DFT results

Formula	Space group	System	Method	Remark	Bulk modulus [GPa]
In2AlP2As	No. 156	on the lattice of Ga2AlP2As	PET-MAD-S 1.6 (machine-learned potential)	-	130
ordered Al0.5InGa0.5O3	No. 187	-	MACE-MPA-0 (machine-learned potential)	-	168
Ta3PtSi4	Pm	-	MACE-MPA-0 (machine-learned potential)	doubtful: it relaxed to a cell whose proportions differ from the given one's by over 8%	193
Cu3HgC	Pm-3m	-	PBE	-	136
Nb2MnCoSb2	R3m	-	SevenNet-0 (machine-learned potential)	-	152
ordered AlP0.75As0.25	No. 8	-	MACE-MPA-0 (machine-learned potential)	-	95
CuAu-ordered In0.5Ga0.5Sb	-	-	MACE-MPA-0+D3(BJ) (machine-learned potential)	-	49
ordered InTe0.5Se0.25S0.25	No. 156	-	SevenNet-l3i5+D3(BJ) (machine-learned potential)	-	25